Simulation summary

At the DFT (r2SCAN) level, K2PdCl4 (P4/mmm) shows a bulk modulus B of 15 GPa.

According to DFT (PBEsol), rhombohedral Ca2Cl6InK (R3) has a lowest zone-center optical phonon frequency (negative if imaginary) of 51.80 cm^-1, a direction-averaged optical dielectric constant of 3.121, a polarization-averaged long-wavelength refractive index of 1.766 and an optical birefringence (extraordinary minus ordinary) of -0.024.